First-principles data

When the reaction Ir(acac)(CO)2* → Ir(acac)(CO)* + CO* on Ir(211) precovered with 2.2 Si per nm² (1.82 nm² cell, acac: acetylacetonate) is calculated with rev-vdW-DF2, the Ir-C distance in the transition state (breaking bond) is 2.57 Å, the magnitude of the transition state's imaginary frequency (rigid slab) is 77 cm-1, the net Bader charge on the adsorbate in the transition state is -0.43 e and the zero-point correction to the forward barrier is -0.02 eV.